First-principles data

amorphous SiO2 with 4.1 OH per nm², etch step (*O)2Si(OH)2 + H2O(g) → (*O)Si(OH)3 + *OH (H2O breaking the Si-O back bond; once the site has reacted with 1 H2O), at the Si that starts bonded to O at 1.62, O at 1.63, O at 1.63 and O at 1.64 Å, whose 1.63 Å bond breaks, 1.45 nm² cell by r²SCAN+rVV10 (remark: one patch of a glass that a learned potential made; one site of one small amorphous model; the surface is metastable, as it has a lower form) -> product Si-O bond length (new bond) 1.65 Å, product O-H bond length (new bond) 0.98 Å
clean (111) surface of copper, reaction Hf(OiPr)4 → C12H27HfO4* + H* (by C-H scission; Hf(OiPr)4 = tetraisopropoxohafnium) at a full inhibitor layer of aniline (bound by aniline → C6H6N* + ½ H2; 5.4 per nm²), 1.48 nm² supercell by rev-vdW-DF2//r²SCAN+rVV10 (remark: not checked against measurements; a higher saddle may lie on the way; a surface atom is drawn up, over an unknown barrier; an unconfirmed saddle; the inhibitors move aside, over an unknown barrier) -> apparent activation energy relative to the separated reactants 1.83 eV, reaction barrier from the adsorbed state 2.56 eV, change in transition-state energy due to the inhibitor (inhibited − uninhibited, most favorable site on each) 2.23 eV
ruthenium monoaluminide (Pm$\bar{3}$m), (210) surface, Ru termination, Ru site 2.49 Å deeper than the outermost atom, 16.0 Å slab with Al-terminated back face, cleaved at a 0.67 Å interplanar gap, geometry optimized with 1×1 periodicity by DFT-r2SCAN (remark: r2SCAN probably overstates the clean faces' magnetism) -> outward relaxation relative to the bulk-terminated position 0.01 Å, in-plane displacement from the bulk position 0.04 Å, Bader effective charge Q -2.12 e, d$_{min}$(Ru-Al) 2.531 Å, local magnetic moment 0.08 μB
coincidence interface of RhAl(110) with O-terminated α-quartz SiO2(0001), 10:6 supercell match, relative rotation 0°, with the strain (0.9% and -1.1%) applied to SiO$_2$ by DFT-r2SCAN (remark: this method missed its lab check; an idealized interface; a lower structure may exist; the partner has distorted; the bare oxygen-rich face may have a lower form) -> W$_{ad}$ 4.90 J/m²